Simulation summary

At the DFT-r2SCAN level, SrAg10Zn2 in Fmmm, no. 69 shows an absorption cross section per particle volume (C_abs/V) for a small sphere immersed in water, 400 to 700 nm of 23 μm²/μm³ and an absorption cross section per particle volume (C_abs/V) for a small sphere immersed in water, 700 to 1350 nm of 2.0 μm²/μm³.
At the DFT-r2SCAN level, Zr6Pt7Al16 in Fm-3m, no. 225 shows a K0 of 159 GPa.
At the DFT-r2SCAN level, ScPd7P2 in I4/mmm, no. 139 shows a heat of formation of -0.70 eV per atom.
According to r2SCAN+rVV10, LaYGeSe in R3m has a wavelength of the reflectance dip of 580 nm and a reflectivity at the bottom of the spectral dip of 31 %.
At the r2SCAN+U level, Na2Mn3Cl8 in R-3m shows an absolute value of the nuclear quadrupole coupling constant of manganese of 7.80 MHz and a highest NQR transition frequency for Mn of 2.19 MHz.
According to DFT-r2SCAN, ZrZnAl2 in P4/mmm, no. 123 has a K0 of 112 GPa.
According to DFT-r2SCAN, Sr2MgZn4Ge3 in P-4m2, no. 115 has a 11 component of the elastic stiffness tensor in Voigt notation of 113 GPa, a 12 component of the elastic stiffness tensor in Voigt notation of 30.1 GPa, a 13 component of the elastic stiffness tensor in Voigt notation of 33.8 GPa, a 33 component of the elastic stiffness tensor in Voigt notation of 114 GPa, a 44 component of the elastic stiffness tensor in Voigt notation of 43.8 GPa and a 66 component of the elastic stiffness tensor in Voigt notation of 39.1 GPa.
According to r2SCAN+U, CsK2PuO5 in Immm has a main component Vzz of the EFG tensor at Cs of 16.9 ×10²¹ V/m², an asymmetry parameter η of the Cs EFG tensor of 0.46, an absolute value of the nuclear quadrupole coupling constant of cesium of 1.40 MHz, a highest NQR transition frequency for Cs of 0.294 MHz, a main component Vzz of the EFG tensor at K of -2.04 ×10²¹ V/m² and an asymmetry parameter η of the K EFG tensor of 0.50.